Simulation summary

| Compound | Symmetry | Case | Method | Remark | Result |
|---|---|---|---|---|---|
| monoclinic hafnium oxide | #14 | N–Ca complex (N_O–Ca_Hf), charge +1, at a 3-fold site of O, C1 symmetry | r2SCAN | - | N–O bond length at the defect 1.267 Å; total spin magnetic moment 2 Bohr magnetons |
| Ga₂O₃ with an amorphous structure | - | Ga atom (with a share of the trapped electrons; neighbours O at 1.85, 1.92 and 1.97 Å; nearest metal Ga at 2.41 Å; 2.47 Å from the defect) at interstitial H (charge -1; as a hydroxyl; nearest metals Ga at 2.4 Å, Ga at 2.5 Å, Ga at 2.5 Å, Ga at 2.6 Å and Ga at 2.9 Å) | HSE06 on r2SCAN geometries | such values missed their lab check; a learned potential made the glass; metals trap two of the electrons, and in HSE06 such forms are almost never as stable as charge +1 | ⁷¹Ga C_Q -31.3 MHz; asymmetry parameter of the nuclear quadrupole interaction 0.70 |